Simulation summary

[DFT-HSE06] interstitial H near the interface of nitrided SiO2 on the polar faces of 4H-SiC, 1.9 Å into the amorphous SiO2 from interface 1, the Si face, (0001), of 4H-SiC against nitrided SiO2, bonded to 1 N at charge +1, bonded to 1 Si at charge -1 (remark: one site in one model; shallow levels aren't counted): equilibrium charge state for EF = E_VBM of 4H-SiC = 1 e, stable charge state at the CBM of 4H-SiC = -1 e